{"compound": "Ba2ZrPdO6", "space_group": "Fm-3m", "method": "HSE06", "lattice constant a [angstrom]": 8.155, "density ρ [g/cm^3]": 6.961, "average nearest-neighbor distance ⟨d_NN⟩ [angstrom]": 2.185}
{"compound": "Nb4MoSi3C8", "space_group": "P3m1", "system": "+0.8% (0001) biaxial strain", "method": "r2SCAN", "lattice constant a [angstrom]": 3.248, "c [angstrom]": 22.29, "density ρ [g/cm^3]": 5.283, "average nearest-neighbor distance ⟨d_NN⟩ [angstrom]": 1.985, "smallest first-neighbour distance of silicon [angstrom]": 1.912, "largest Si–ligand distance in the first coordination shell [angstrom]": 1.960}